Calculated properties

DFT-PBEsol predicts that MoHfN2 (space group P-6m2) has a density of states within about 0.2 eV of the Fermi energy of 0.445 states/eV per atom and a mean carrier speed at the Fermi energy of 4.519 10⁵ m/s.
RPBE predicts that In incorporated on the Si sublattice (InSi) in willemite-II Si3N4 (1 of 12 replaced) (remark: doubtful: it includes the strain energy of another functional's geometry) has an energy of substitution of 4.4 eV.
DFT-PBEsol gives the (11-20) surface of PbSiGe2 (space group R3m) (8.3 Å film) (remark: doubtful) a density of states within about 0.2 eV of the Fermi energy of 0.230 states/eV per atom.
DFT-PBE gives a (11-20) slab of NbZr2HfN4 (space group P-6m2) (6.2 Å thin film) (remark: doubtful: it includes the strain energy of another functional's geometry) a specific surface energy of 2.5 J m-2.